Relaxed structures from a DFT study of an O vacancy near the interface of amorphous HfO2 on amorphous Al2O3

They can include metastable forms and reference structures, such as a clean host or a free molecule. Learned potentials proposed many of the starting structures, and made any amorphous part.

A periodic cell (Al104Hf80O315, charge +2), relaxed in HSE06:
499
Lattice="11 11 0 -11 11 0 0 0 23.3476" pbc="T T T"
Al 3.303 18.145 0.01
O 0.711 4.492 0.115
Al 3.315 7.127 0.058
O 0.769 15.499 0.125
Hf 0.06 17.532 0.209
Hf 0.029 6.534 0.273
Hf 1.201 9.476 0.311
Hf 1.164 20.465 0.343
Hf 4.67 13.187 0.428
O -1.368 3.059 0.487
O 3.776 5.413 0.524
O 2.426 11.139 0.525
Hf -6.31 13.299 0.485
O -1.311 14.076 0.496
O 3.758 16.433 0.515
O -3.897 7.245 0.622
O 7.138 7.26 0.562
O -8.602 11.147 0.566
Hf -2.822 12.85 0.761
Hf 8.13 12.816 0.784
Hf -2.989 8.946 1.007
Hf -6.523 9.964 0.953
O -1.014 8.197 1.13
Hf 8.075 8.917 1.064
Hf 4.489 9.941 1.064
O -0.928 19.228 1.12
O 1.727 7.6 1.225
O 1.734 18.568 1.16
O -6.605 7.825 1.323
O 4.412 7.766 1.394
O -2.417 11 1.44
O 8.559 10.967 1.459
O -3.508 15.966 1.519
O -3.576 4.966 1.594
O 0.999 12.926 1.645
O 0.916 1.869 1.682
O -4.703 9.853 1.729
O 6.317 9.771 1.804
Hf -5.699 5.755 1.852
Hf 5.352 5.827 1.884
O 5.019 14.679 1.946
O -0.873 5.585 2.003
O 4.386 11.997 1.992
O -5.925 14.77 2.008
O -0.772 16.661 1.991
Hf -0.03 3.715 2.08
O -6.607 12.188 2.102
Hf 0.106 14.752 2.111
O 0.775 9.985 2.256
O 0.905 20.757 2.365
O 7.055 12.749 2.632
O -3.963 12.78 2.551
O 1.648 4.367 2.748
O -7.558 9.957 2.661
Hf 2.329 11.674 2.713
Hf -8.632 11.768 2.732
O 3.338 9.795 2.766
O 1.679 15.389 3.011
Hf -0.435 8.532 3.092
O 8.466 8.988 3.145
O -2.625 9.095 3.1
Hf 2.85 19.03 3.061
Hf -0.355 19.251 3.127
Hf 2.811 7.824 3.189
Hf -2.54 16.258 3.23
Hf -2.579 5.293 3.314
O 3.809 6.112 3.297
Hf -3.622 10.93 3.301
Hf 7.406 10.857 3.335
O 3.861 17.303 3.292
O -4.336 17.48 3.438
O -4.448 6.436 3.499
O -1.381 14.497 3.503
O -1.483 3.497 3.554
O 0.996 7.395 3.746
Hf -5.596 13.665 3.69
Hf 5.304 13.651 3.695
O 1.177 18.117 3.732
O -1.679 7.071 4.093
O 3.496 12.831 4.085
O -7.653 13.304 4.056
O -1.581 17.918 4.205
Hf 2.75 4.456 4.32
O -3.795 14.954 4.251
O -3.92 3.991 4.371
O 8.983 11.502 4.429
O -2.046 11.639 4.429
O 1.254 11.908 4.386
O -9.615 11.723 4.454
Hf 2.586 16.165 4.54
Hf -3.645 7.993 4.614
O -4.748 9.779 4.585
O 4.527 15.302 4.555
Hf 7.489 7.89 4.733
O 6.341 9.709 4.668
O -6.238 15.291 4.721
O -0.387 9.306 4.941
O -7.8 8.502 4.96
Hf 8.398 13.465 5.027
Hf -2.552 13.564 5.043
O -0.212 20.093 4.965
O 3.213 8.22 5.22
O -4.505 12.614 5.17
O 6.467 12.567 5.182
Hf 10.801 11.059 5.446
Hf -0.256 11.226 5.437
O 1.55 3.321 5.507
O 1.894 14.533 5.541
Hf -5.2 5.573 5.582
O 1.924 5.734 5.735
O -3.157 6.118 5.719
O -5.294 7.593 5.802
O -3.227 17.055 5.839
O 5.754 7.563 5.864
O -6.837 11.347 5.936
Hf -5.198 16.56 5.903
Hf 4.711 9.334 5.992
Hf -6.38 9.357 5.952
Hf 2.636 12.647 6.012
O -0.782 1.951 6.091
Hf -0.835 7.502 6.083
O -2.575 8.766 6.106
O 4.164 11.254 6.072
O -0.833 16.114 6.148
O 1.462 17.082 6.093
Hf -0.359 18.19 6.086
O 8.559 8.646 6.216
Hf -8.41 12.673 6.178
O -0.672 13.122 6.204
O -0.706 5.471 6.328
O 1.412 11.056 6.745
O 3.946 16.64 6.698
O -2.718 3.294 6.845
O 4.321 13.789 6.803
O -9.593 11.079 6.87
O -6.755 13.849 6.931
O -2.82 14.196 6.905
Hf 2.656 7.095 7.024
Hf 0.713 15.142 7.046
Hf 0.853 4.388 7.069
O 0.81 8.2 7.126
O 4.166 5.704 7.156
Hf 5.658 12.278 7.213
Hf -5.415 12.354 7.2
O 0.985 19.229 7.346
O -1.122 10.65 7.351
O 9.94 10.619 7.409
O -4.602 5.047 7.469
Hf -2.513 5.208 7.507
O 7.76 11.892 7.528
Hf -2.448 16.126 7.529
Hf -3.121 9.899 7.636
Hf 7.986 9.881 7.578
O 5.919 10.104 7.609
O -5.153 10.182 7.609
O -3.308 11.87 7.611
O -4.511 15.967 7.713
Hf 2.629 17.974 7.715
O -7.277 8.736 7.808
O 3.697 8.744 7.807
O 1.697 13.44 7.836
O 1.596 2.573 7.871
O -1.731 7.256 7.91
O -1.325 17.96 7.854
Hf -1.496 1.858 8.013
Hf -1.575 12.819 8.099
Hf 0.634 9.981 8.245
Hf 4.741 15.197 8.258
O -0.792 3.911 8.385
O 1.643 5.796 8.385
O 1.576 16.333 8.444
Hf 0.676 20.96 8.385
O -0.859 14.808 8.452
O -7.2 11.822 8.583
O 4.006 11.881 8.706
Hf -6.169 15.353 8.723
O 5.96 13.603 8.761
O -5.152 13.493 8.903
O 8.386 9.175 9.343
O 4.163 16.947 9.318
O 0.015 0.874 9.354
Hf -6.732 9.974 9.387
Hf 4.408 9.981 9.367
O -0.038 11.796 9.364
O -2.562 9.481 9.461
O -2.537 5.522 9.569
O 2.16 10.437 9.591
Hf -8.748 12.763 9.614
Hf 2.275 12.756 9.646
O -2.515 16.508 9.57
O 3.144 3.665 9.668
O 3.39 14.549 9.688
O 4.139 6.122 9.773
O 0.095 8.755 9.826
O -8.859 10.381 9.769
O -2.12 2.307 9.913
Hf -1.562 7.52 9.923
Hf -1.501 18.337 9.869
O 2.293 18.337 9.922
O 0.039 19.701 9.935
O -5.209 8.528 9.971
O -2.118 13.215 10.012
O 5.75 8.482 10.171
O 6.028 11.06 10.264
Hf 2.283 16.228 10.319
Hf -1.332 4.101 10.399
Hf 2.236 5.468 10.357
O -5.189 11.045 10.355
O 0.992 14.657 10.533
Hf -1.379 15.072 10.544
O 0.778 4.045 10.617
Hf 5.583 13.051 10.721
O -5.343 15.064 10.814
Hf -6.442 7.201 10.869
Hf -5.407 13.01 10.854
O 5.898 15.023 10.936
O 2.154 7.442 11.001
Hf 7.272 9.608 11.036
O -0.371 16.994 10.99
O -0.58 6.244 11.136
Hf -3.817 9.728 11.069
O -7.333 9.009 11.232
Hf 1.628 9.322 11.246
O 3.729 9.36 11.228
O -7.297 12.625 11.245
Hf -0.769 0.895 11.274
Hf 4.433 7.38 11.306
Hf -0.84 11.864 11.298
O 3.737 12.55 11.268
Hf 1.557 19.93 11.365
O -2.749 7.964 11.466
O -2.547 18.872 11.499
O 1.274 1.599 11.562
O 1.308 12.336 11.611
O 8.334 11.246 11.708
O -2.775 11.347 11.789
O -0.892 2.778 12.043
O -2.738 15.442 12.044
O 3.243 17 12.004
O -4.871 6.594 12.095
O -0.074 10.088 12.142
O -0.765 13.719 12.103
Al -4.471 15.803 12.1
O 0.029 21.169 12.069
Al -4.365 4.912 12.161
O 3.267 5.624 12.207
O 6.153 6.539 12.168
Al 0.94 14.138 12.228
Al 0.779 3.344 12.253
O -2.505 4.802 12.436
O 6.478 12.944 12.617
Al 2.781 12.201 12.74
Al -8.305 12.324 12.727
O -4.553 13.079 12.713
Al -1.035 5.934 12.792
Al -0.2 17.245 12.755
O 1.124 18.457 12.819
Al -3.624 7.546 13.017
O 6.901 9.09 12.982
O -4.257 9.247 13.005
Al -3.42 18.341 12.98
O 0.728 15.757 13.068
O 0.328 4.878 13.239
O 2.122 10.337 13.219
O -8.876 10.517 13.192
Al 8.091 12.194 13.274
O 2.105 3.03 13.395
Al -2.909 12.324 13.369
O 2.276 13.87 13.373
O 9.854 11.735 13.633
O -1.864 17.296 13.551
Al 2.712 17.62 13.624
O 4.225 11.595 13.66
O -6.827 11.748 13.67
O -1.188 11.726 13.688
Al 3.126 6.224 13.805
O -2.105 6.924 13.825
O 3.706 7.976 13.763
O -4.51 4.515 13.888
Al 0.299 10.64 13.895
Al -10.656 10.666 13.862
O -4.372 15.534 13.882
O -7.52 8.231 14.002
Al -2.583 15.529 13.971
Al 5.631 12.507 14.133
Al -2.822 4.261 14.213
Al 3.614 9.958 14.234
Al -5.391 12.55 14.198
O -2.454 2.612 14.339
Al -7.456 10.077 14.264
O -2.345 13.795 14.294
O 6.999 11.403 14.508
O 4.323 16.871 14.456
O -4.012 11.483 14.573
O 4.548 5.767 14.689
O 6.833 7.318 14.749
Al -4.229 9.711 14.729
Al 6.852 9.651 14.659
Al 1.539 15.071 14.679
Al 1.393 4.075 14.753
O -4.391 7.446 14.761
O 0.856 1.186 14.9
Al -0.799 2.034 14.931
O 0.885 12.152 14.86
Al -0.764 13.091 14.907
Al -6.196 7.547 15.021
Al 5.013 7.51 15.047
O 2.002 5.786 15.084
Al 5.249 15.57 15.13
O 1.93 16.827 15.075
O 5.162 9.417 15.204
O -0.17 9.569 15.213
Al -5.448 15.491 15.248
O -0.174 20.624 15.196
O -5.908 9.567 15.304
O 5.198 13.758 15.348
O -0.156 14.793 15.315
O -0.259 3.731 15.42
O -5.734 13.723 15.497
O -2.791 9.186 15.621
Al -2.73 7.292 15.675
O 8.23 9.165 15.655
O -2.588 5.129 15.76
O 3.059 10.711 15.762
O -7.947 10.843 15.799
O -2.565 16.179 15.805
Al -2.767 18.291 15.934
O 2.343 3.188 16.016
Al 2.209 12.285 16.021
O 2.411 14.153 15.978
Al -8.838 12.35 16.066
O -1.007 18.061 16.205
O -1.014 7.016 16.256
O -1.314 12.184 16.326
O 9.634 12.173 16.349
Al -1.69 10.389 16.372
Al 9.301 10.398 16.393
Al -0.744 16.163 16.424
Al -0.776 5.159 16.482
Al 0.043 8.406 16.529
Al 0.06 19.446 16.488
O -6.764 7.289 16.674
O 4.34 7.374 16.679
Al 2.274 6.216 16.845
Al 2.281 17.247 16.814
O 5.767 15.863 16.857
Al -6.686 10.271 17.002
Al 4.322 10.293 17.024
O -5.076 15.866 16.954
Al 5.507 13.396 17.128
O 1.623 7.875 17.17
O 1.612 18.906 17.154
O 0.746 5.436 17.348
O 5.277 11.723 17.264
Al -5.452 13.304 17.266
O 7.238 13.902 17.337
Al -3.447 4.811 17.351
O -3.622 6.99 17.383
O -3.722 13.81 17.416
Al -3.304 15.628 17.375
O 0.72 16.483 17.351
O -5.632 11.618 17.532
O -3.625 18.155 17.508
O -0.65 9.663 17.632
O -2.974 10.982 17.611
O 7.997 10.982 17.627
Al -2.426 12.642 17.58
Al 8.472 12.671 17.554
O -0.651 20.674 17.632
Al -5.376 7.53 17.741
O 2.471 12.495 17.73
Al 2.551 3.374 17.798
Al 5.635 7.62 17.834
O -8.475 12.54 17.762
Al 2.524 14.338 17.775
O 3.223 5.155 17.91
O -5.493 9.242 17.921
O -1.422 15.342 17.922
O 3.16 16.128 17.899
O -1.429 4.446 17.986
O 5.547 9.344 18.005
O 2.961 10.034 18.218
O -8.053 10.054 18.204
O -6.577 14.138 18.427
O 4.394 14.125 18.403
Al 4.932 4.959 18.48
Al 4.854 15.935 18.46
Al -4.261 10.32 18.595
Al 2.114 8.624 18.705
Al 6.888 10.229 18.719
Al 2.112 19.637 18.686
O 1.147 14.505 18.928
O 1.178 3.518 18.968
Al 0.156 5.003 19.044
Al 0.166 16.029 19.026
O -1.905 2.071 19.12
O -3.425 5.133 19.117
O -5.694 6.54 19.138
O -3.355 16.108 19.107
O 5.336 6.579 19.186
Al -0.315 10.342 19.232
O -1.818 13.026 19.158
Al -0.304 21.364 19.229
Al -3.014 7 19.25
Al -8.308 11.49 19.256
Al 2.667 11.473 19.258
Al -2.975 17.946 19.289
O -3.458 8.872 19.404
O -1.309 6.943 19.54
O 7.672 8.84 19.508
O -10.14 11.62 19.539
O 0.844 11.601 19.55
O -1.254 17.85 19.505
Al -2.222 3.849 19.586
Al -2.17 14.808 19.604
O 0.681 8.967 19.685
O 0.677 19.977 19.673
O 3.058 18.908 19.945
O 1.092 6.229 19.986
O 3.045 7.884 19.97
O 1.132 17.237 19.953
O -4.315 11.402 20.105
O 6.694 11.414 20.094
Al 1.003 2.277 20.21
Al 0.978 13.277 20.181
O -8.251 12.97 20.305
O 2.734 12.968 20.269
O -5.675 15.437 20.27
O 5.326 15.407 20.273
O -1.568 10.736 20.372
O 9.453 10.796 20.376
Al -7.044 14.206 20.409
Al 3.962 14.177 20.395
Al 0.021 18.537 20.445
O -0.758 4.217 20.54
Al -0.007 7.548 20.478
O -7.221 10.629 20.533
Al -2.745 12.241 20.51
Al 8.25 12.281 20.518
O -0.722 15.21 20.54
O 3.752 10.612 20.56
Al 2.668 6.288 20.819
O -3.188 14.004 20.834
Al 2.704 17.295 20.772
O 7.82 14.032 20.873
Al -5.264 6.083 20.954
Al 5.722 6.089 20.986
O -3.767 7.032 20.974
O -3.72 17.968 21.014
Al -3.783 8.776 21.13
Al -7.026 8.879 21.142
O 2.974 15.51 21.112
O 2.959 4.513 21.156
Al 7.26 8.704 21.211
Al 3.977 8.853 21.164
Al -5.74 11.316 21.273
Al 5.274 11.255 21.259
O -5.945 13.243 21.422
O 5.048 13.206 21.437
O 5.668 9.345 21.481
O -5.358 9.394 21.585
Al -4.626 14.475 21.628
Al 6.359 14.475 21.644
O 4.319 6.949 21.734
O -6.673 6.953 21.704
O 0.465 2.393 21.911
O 0.486 13.4 21.896
Al -1.445 10.621 22.114
Al 9.542 10.634 22.118
O 0.093 8.08 22.192
O 0.082 19.075 22.153
Al -0.644 3.868 22.326
O -2.495 12.016 22.284
O 8.465 12.005 22.299
Al -0.606 14.858 22.337
O -4.588 5.093 22.379
O -2.632 9.321 22.383
O 8.399 9.312 22.422
O -4.6 16.081 22.376
O 1.949 17.333 22.415
O 1.935 6.339 22.473
O -1.574 5.539 22.729
O -1.545 16.525 22.699
O 3.146 8.934 22.826
O -7.909 8.955 22.773
O 0.105 10.94 22.839
Al 2.49 4.544 22.933
O -10.928 10.941 22.89
Al 2.517 15.542 22.879
O 5.161 11.303 23.043
O -5.902 11.421 23.055
O 2.834 13.775 23.219
Al 1.319 1.523 23.286
Al -3.241 5.723 23.336
Al 1.344 12.527 23.257
O -4.397 13.717 23.288
O 6.578 13.703 23.305
O -8.191 13.778 23.283
Al -3.224 16.735 23.269

A periodic cell (Al104Hf80O315, charge +1, net moment 1 μB), relaxed in HSE06:
499
Lattice="11 11 0 -11 11 0 0 0 23.3476" pbc="T T T"
Al 3.312 7.171 0.018
Al 3.313 18.17 0.015
O 0.76 4.526 0.151
Hf 0.046 6.562 0.242
O 0.763 15.523 0.152
Hf 0.052 17.559 0.244
Hf 1.201 9.517 0.332
Hf 1.193 20.514 0.341
Hf -6.297 13.303 0.438
Hf 4.701 13.29 0.428
O -1.32 3.077 0.51
O 3.76 5.464 0.528
O -8.586 11.183 0.528
O 2.416 11.186 0.519
O -1.321 14.075 0.509
O 3.765 16.464 0.524
O -3.874 7.253 0.616
O 7.144 7.282 0.588
Hf -2.822 12.836 0.793
Hf 8.171 12.849 0.797
Hf -6.485 9.998 0.959
Hf 4.525 9.997 0.974
O -0.954 8.228 1.145
Hf -2.94 8.938 1.066
Hf 8.079 8.954 1.083
O 1.743 7.621 1.16
O 1.747 18.619 1.159
O -0.935 19.238 1.153
O -6.578 7.833 1.326
O 4.423 7.829 1.333
O -2.41 10.979 1.466
O 8.592 10.993 1.473
O -3.535 4.976 1.583
O -3.537 16.003 1.576
O 1.002 1.954 1.683
O 1.002 12.957 1.672
O -4.684 9.827 1.785
O 6.323 9.828 1.8
Hf -5.65 5.821 1.853
Hf 5.347 5.82 1.859
O 5.058 14.753 1.949
O -0.822 5.639 2.006
O 4.404 12.138 1.993
O -6.6 12.159 2.006
O -5.938 14.761 1.958
O -0.816 16.646 2.007
Hf 0.073 3.782 2.15
Hf 0.078 14.782 2.151
O 0.863 9.885 2.332
O 0.878 20.872 2.349
O -7.572 9.941 2.628
O 3.414 9.932 2.632
O -3.943 12.762 2.609
O 7.058 12.765 2.609
Hf 2.356 11.735 2.738
Hf -8.649 11.731 2.754
O 1.631 4.424 3.065
Hf 2.886 7.997 3.063
Hf -0.353 8.375 3.139
O 1.632 15.424 3.065
Hf 2.896 19.007 3.057
O -2.562 9.035 3.152
O 8.448 9.039 3.164
Hf -0.339 19.354 3.151
Hf -2.569 5.271 3.317
O 3.891 6.277 3.32
Hf -3.61 10.89 3.345
Hf -2.567 16.275 3.308
O 3.898 17.286 3.314
Hf 7.396 10.899 3.363
O -1.457 3.493 3.531
O -4.401 6.464 3.494
O -1.463 14.497 3.524
O -4.4 17.47 3.492
O 1.158 7.226 3.702
Hf -5.711 13.632 3.663
Hf 5.301 13.646 3.659
O 1.179 18.207 3.701
O -7.521 12.834 4.141
O 3.495 12.831 4.128
O -1.582 6.973 4.177
O -1.582 17.968 4.184
O -3.907 3.971 4.334
O -3.911 14.983 4.329
O -9.735 11.856 4.449
O 1.261 11.888 4.42
O -2.044 11.583 4.466
O 8.97 11.571 4.481
Hf 2.616 5.143 4.609
O -6.484 15.231 4.617
O 4.518 15.243 4.604
Hf 2.611 16.17 4.608
Hf -3.535 7.938 4.73
Hf 7.466 7.934 4.734
O -4.633 9.762 4.72
O 6.36 9.753 4.718
O 3.232 8.528 4.947
O -7.764 8.55 4.932
O -0.25 9.187 4.97
Hf -2.623 13.526 5.044
Hf 8.395 13.518 5.05
O -0.234 20.162 4.984
O -4.558 12.59 5.166
O 6.459 12.57 5.151
Hf -0.24 11.144 5.444
Hf 10.767 11.113 5.486
O 1.894 3.521 5.588
Hf -5.279 5.565 5.635
O 1.908 14.53 5.576
Hf -5.272 16.554 5.644
O -3.248 6.054 5.75
O -3.254 17.054 5.762
O -5.236 7.596 5.861
O 5.761 7.585 5.861
O 1.341 6.061 6.045
Hf -6.355 9.295 6.014
Hf 4.652 9.287 6.004
O -0.93 5.105 6.14
Hf -0.473 7.194 6.071
O -6.827 11.279 6.099
O 4.178 11.269 6.094
Hf -8.381 12.636 6.099
Hf 2.634 12.646 6.078
O -0.938 16.106 6.146
O 1.332 17.065 6.052
Hf -0.469 18.194 6.089
O -0.719 2.08 6.183
O -2.429 8.614 6.224
O 8.57 8.62 6.225
O -0.724 13.093 6.17
O 3.817 5.866 6.471
O 3.816 16.878 6.46
O -9.594 11.038 6.838
O 1.409 11.046 6.792
O -2.884 3.188 6.909
O -2.892 14.188 6.908
Hf 0.646 4.155 7.037
O -6.667 13.832 7.021
O 4.346 13.819 6.993
Hf 0.642 15.145 7.018
Hf -5.357 12.26 7.197
Hf 5.659 12.254 7.172
O 0.927 8.223 7.288
O 0.916 19.215 7.326
O -1.11 10.645 7.378
O 9.903 10.63 7.418
O -4.719 5.017 7.516
Hf -2.569 5.127 7.48
O -3.281 11.835 7.52
O 7.733 11.825 7.504
O -4.729 16.017 7.533
Hf -2.573 16.121 7.489
Hf 2.564 6.965 7.616
Hf -3.09 9.847 7.574
Hf 7.934 9.839 7.592
O -5.124 10.13 7.681
O 5.883 10.121 7.688
Hf 2.559 17.961 7.656
O 1.597 2.447 7.849
O -7.304 8.707 7.83
O 3.708 8.693 7.833
O 1.605 13.436 7.828
O -1.401 6.944 7.854
O -1.417 17.942 7.86
Hf -1.573 1.81 8.079
Hf -1.577 12.809 8.071
Hf 0.62 9.967 8.294
O -0.928 3.818 8.423
O 1.492 5.396 8.424
O -0.927 14.807 8.419
O 1.495 16.351 8.41
Hf 0.646 20.946 8.37
Hf 4.886 15.042 8.611
Hf -6.132 15.051 8.636
O -7.131 11.808 8.688
O 3.87 11.803 8.688
O -5.012 13.382 8.94
O 6.002 13.365 8.912
O 4.096 5.932 9.336
O 4.106 16.9 9.294
O -0.006 0.825 9.378
O -2.624 9.247 9.365
O 8.401 9.232 9.38
Hf -6.726 9.937 9.415
Hf 4.335 9.946 9.383
O -0.001 11.814 9.36
O -2.612 5.506 9.533
O -2.604 16.479 9.541
Hf -8.786 12.668 9.621
Hf 2.213 12.705 9.617
O 3.161 3.547 9.699
O 2.119 10.335 9.712
O -8.879 10.355 9.749
O 3.194 14.525 9.684
Hf -1.573 7.363 9.859
O -0.004 8.725 9.861
Hf -1.555 18.324 9.865
O 2.252 18.322 9.937
O 0.002 19.684 9.927
O -2.133 2.194 9.993
O 2.225 7.351 10.041
O 5.809 8.44 10.019
O -5.23 8.466 10.009
O -2.114 13.171 9.995
Hf 2.169 5.265 10.305
Hf 2.18 16.24 10.294
O 5.889 10.945 10.407
O -5.161 10.955 10.429
Hf -1.439 4.063 10.516
O 0.814 14.749 10.547
Hf -1.402 15.045 10.514
O 0.756 3.852 10.585
O -5.402 14.996 10.811
O 5.618 14.982 10.772
Hf -6.498 7.153 10.855
Hf 4.531 7.178 10.888
Hf -5.419 12.902 10.884
Hf 5.592 12.894 10.859
O -0.489 6.092 11.03
O -0.44 17.026 10.992
Hf -3.773 9.603 11.061
Hf 7.269 9.597 11.075
O -7.372 8.977 11.236
Hf 1.575 9.038 11.206
O 3.683 9.024 11.215
Hf -0.806 0.864 11.3
Hf -0.816 11.844 11.287
O -7.303 12.528 11.265
O 3.714 12.494 11.255
Hf 1.521 19.902 11.359
O -2.656 7.864 11.489
O -2.616 18.847 11.495
O 1.27 1.492 11.594
O 1.286 12.417 11.591
O -2.751 11.26 11.761
O 8.254 11.271 11.766
O -2.775 4.441 12.047
Al -4.508 4.758 12.041
O -4.898 6.494 12.01
O -2.745 15.42 12.03
O 3.2 16.955 12.006
O -0.857 2.722 12.117
O 3.154 5.985 12.076
O 6.124 6.49 12.053
O -0.008 10.087 12.088
O -0.823 13.694 12.109
Al -4.47 15.748 12.056
O -0.015 21.134 12.106
Al 0.834 3.22 12.241
Al 0.881 14.158 12.225
Al -8.282 12.243 12.743
Al 2.742 12.196 12.736
O -4.533 13.054 12.701
O 6.45 13.06 12.687
Al -0.424 6.251 12.794
Al -0.241 17.252 12.756
O 1.106 18.446 12.822
Al -3.579 7.33 12.964
O -4.2 9.09 12.988
O 6.863 9.075 13.003
Al -3.493 18.308 12.979
O 0.569 4.825 13.142
O 0.658 15.758 13.088
O 2.14 10.392 13.186
O -8.883 10.486 13.224
Al -2.883 12.296 13.326
Al 8.107 12.328 13.318
O 2.204 2.96 13.368
O 2.243 13.891 13.358
O -1.91 17.297 13.546
O -2.061 6.327 13.592
Al 2.723 17.607 13.627
O 4.229 11.625 13.667
O -6.777 11.676 13.667
O -1.171 11.705 13.662
O 9.817 11.743 13.677
O -4.471 4.586 13.834
Al 3.056 6.41 13.771
O -4.385 15.554 13.846
Al 0.336 10.634 13.856
Al -10.671 10.679 13.876
Al -2.698 4.522 13.98
O 3.559 8.116 14.009
O -7.498 8.208 14.004
Al -2.597 15.514 13.956
Al -5.366 12.526 14.2
Al 5.611 12.539 14.193
O -2.397 2.801 14.293
Al -7.44 10.035 14.268
Al 3.579 9.978 14.258
O -2.36 13.775 14.281
O -3.984 11.439 14.523
O 7.014 11.472 14.515
O 4.342 16.878 14.476
O 4.517 5.834 14.572
Al 1.48 4.071 14.705
O -4.297 7.325 14.742
O 6.799 7.291 14.747
Al -4.187 9.671 14.668
Al 6.855 9.715 14.658
Al 1.521 15.069 14.672
O 0.854 1.21 14.892
Al -0.805 2.11 14.913
O 0.88 12.16 14.857
Al -0.771 13.083 14.894
Al -6.148 7.541 15.023
O 2.02 5.795 15.076
Al 4.979 7.565 15.073
Al 5.345 15.615 15.118
O 1.929 16.822 15.07
O -0.174 9.593 15.191
Al -5.494 15.552 15.186
O -0.182 20.642 15.215
O -5.851 9.506 15.292
O 5.192 9.476 15.261
O -0.17 14.783 15.326
O -0.196 3.796 15.361
O -5.73 13.764 15.431
O 5.206 13.813 15.366
O -2.78 9.15 15.609
O 8.228 9.18 15.631
O -2.61 5.179 15.801
O 3.051 10.749 15.773
O -7.933 10.824 15.791
O -2.57 16.173 15.794
Al -2.811 7.271 15.861
Al -2.78 18.302 15.911
O 2.387 3.187 15.999
Al 2.194 12.308 16.028
O 2.392 14.165 15.98
Al -8.825 12.344 16.051
O -1.033 7.048 16.192
O -1.018 18.068 16.198
Al -1.687 10.387 16.345
O -1.336 12.182 16.31
O 9.626 12.209 16.322
Al -0.787 5.166 16.445
Al 9.324 10.414 16.36
Al -0.756 16.159 16.422
Al 0.047 8.425 16.495
Al 0.05 19.45 16.5
O -6.721 7.328 16.682
O 4.363 7.366 16.707
Al 2.254 6.229 16.834
Al 2.259 17.246 16.806
O -5.101 15.873 16.913
O 5.814 15.873 16.872
Al -6.672 10.298 17.011
Al 4.339 10.306 17.008
O 1.624 7.898 17.146
Al 5.491 13.418 17.136
O 5.272 11.747 17.242
Al -5.465 13.36 17.206
O 1.611 18.911 17.153
Al -3.406 4.673 17.338
O 0.714 5.482 17.338
O -5.668 11.685 17.414
O -3.729 13.823 17.387
O 7.233 13.856 17.36
Al -3.32 15.633 17.354
O 0.709 16.491 17.35
O -3.656 7.132 17.465
O -3.619 18.174 17.503
O -0.647 9.677 17.617
O -2.978 10.968 17.596
O 8.015 10.974 17.618
Al -2.451 12.637 17.565
Al 8.493 12.656 17.564
O -0.648 20.695 17.633
O 2.467 12.524 17.738
Al 2.556 3.378 17.788
Al -5.399 7.598 17.798
Al 5.649 7.646 17.85
O -8.497 12.545 17.753
Al 2.521 14.364 17.773
O 3.208 5.172 17.896
O -1.422 15.351 17.925
O 3.169 16.154 17.882
O -1.414 4.386 17.952
O -5.495 9.31 18.003
O 5.549 9.369 18.031
O -8.056 10.068 18.205
O 2.965 10.059 18.207
O -6.579 14.164 18.413
O 4.39 14.155 18.407
Al 4.87 15.969 18.447
Al 4.924 4.984 18.459
Al 2.117 8.646 18.681
Al 6.909 10.237 18.725
Al -4.177 10.282 18.655
Al 2.108 19.65 18.686
O 1.181 3.541 18.949
O 1.155 14.532 18.942
Al 0.156 5.03 19.028
Al 0.158 16.049 19.034
O -1.877 2.06 19.126
O -3.392 5.13 19.074
O -1.84 13.033 19.141
O -3.362 16.116 19.087
O -5.705 6.568 19.162
O 5.341 6.587 19.188
Al -0.309 10.364 19.225
Al -0.301 21.381 19.235
Al -3 6.986 19.256
Al -8.31 11.507 19.255
Al 2.678 11.5 19.251
Al -2.972 17.952 19.287
O -1.282 6.895 19.505
O 7.67 8.845 19.523
O -3.384 8.878 19.466
O -1.25 17.85 19.507
Al -2.186 3.847 19.584
O -10.138 11.638 19.556
O 0.852 11.621 19.557
Al -2.168 14.819 19.593
O 0.679 8.978 19.662
O 0.672 19.986 19.675
O 3.062 7.918 19.944
O 3.056 18.93 19.95
O 1.117 6.252 19.95
O 1.134 17.255 19.956
O -4.298 11.43 20.087
O 6.71 11.432 20.09
Al 1.011 2.309 20.204
Al 0.992 13.299 20.195
O -8.239 12.999 20.285
O 2.746 12.991 20.276
O -5.643 15.444 20.266
O 5.346 15.434 20.261
O -1.552 10.76 20.383
O 9.452 10.793 20.384
Al -7.019 14.223 20.396
Al 3.969 14.212 20.387
O -0.73 4.223 20.544
Al 0.002 7.552 20.451
O 3.784 10.647 20.535
O -7.213 10.653 20.532
Al -2.731 12.263 20.523
Al 8.268 12.291 20.527
O -0.726 15.222 20.547
Al 0.017 18.548 20.457
Al 2.689 6.317 20.781
O -3.163 14.024 20.848
Al 2.702 17.319 20.782
O 7.836 14.047 20.856
Al -5.274 6.096 20.965
Al 5.729 6.096 20.988
O -3.748 7.007 20.974
O -3.72 17.976 21.014
O 2.989 4.545 21.123
Al -7.018 8.9 21.139
Al 3.986 8.893 21.14
O 2.987 15.541 21.121
Al -3.759 8.746 21.178
Al 7.257 8.713 21.229
Al 5.288 11.31 21.249
Al -5.714 11.318 21.253
O 5.067 13.248 21.416
O -5.927 13.258 21.422
O -5.339 9.393 21.544
O 5.671 9.378 21.525
Al -4.604 14.493 21.639
Al 6.383 14.498 21.63
O -6.672 6.976 21.709
O 4.329 6.977 21.717
O 0.496 2.426 21.914
O 0.492 13.422 21.91
Al -1.454 10.62 22.127
Al 9.546 10.644 22.129
O 0.065 8.085 22.159
O 0.066 19.081 22.164
O -2.512 12.01 22.3
O 8.485 12.027 22.303
Al -0.616 3.879 22.354
O -4.591 5.109 22.386
O 1.943 6.361 22.425
O -2.622 9.313 22.421
O 8.396 9.329 22.435
Al -0.614 14.877 22.357
O -4.601 16.099 22.403
O 1.946 17.358 22.426
O -1.555 5.54 22.722
O -1.55 16.539 22.723
O -7.877 8.981 22.778
O 3.131 8.98 22.781
Al 2.512 4.582 22.899
O -10.923 10.957 22.885
O 0.075 10.95 22.878
Al 2.516 15.581 22.895
O -5.832 11.413 23.03
O 5.178 11.397 23.026
O -8.162 13.822 23.233
O 2.839 13.82 23.228
Al 1.362 1.58 23.291
Al -3.222 5.727 23.328
Al 1.362 12.582 23.282
O -4.367 13.731 23.296
O 6.624 13.736 23.29
Al -3.221 16.746 23.315
